## InSeS (P21/c)
r2SCAN+rVV10 results
ΔHf: -0.52 eV/atom

## hexagonal La2O9Si3 (No. 176)
DFT (r2SCAN) results
ΔHf: -3.35 eV/atom

## rhombohedral BaGa (No. 166)
DFT (r2SCAN) results
ΔHf: -0.48 eV/atom

## trigonal F2SSr2 (No. 164)
DFT (r2SCAN) results
ΔHf: -3.50 eV/atom

## rock-salt LaS (No. 225)
DFT (r2SCAN) results
ΔHf: -2.44 eV/atom
experimental value: formation enthalpy -456 kJ/mol (298 K)

## orthorhombic N2Sc2Zr (No. 71)
r2SCAN+rVV10 results
ΔHf: -1.74 eV/atom

## La3BiO6 (Pbca), no spin
DFT (r2SCAN) results
ΔHf: -3.06 eV/atom

## Lu8CoGe3O20 (P1)
HSEsol results
ΔHf: -2.97 eV/atom

## Co6Ta7 mu phase
DFT (r2SCAN) results
ΔHf: -0.15 eV/atom

## orthorhombic AlAsSZn (No. 31)
r2SCAN+rVV10 results
ΔHf: -0.79 eV/atom

## triclinic In2S5Se (No. 1)
r2SCAN+rVV10 results
ΔHf: -0.27 eV/atom

## triclinic FeMn2O6W (No. 1)
r2SCAN+U results
ΔHf: -2.01 eV/atom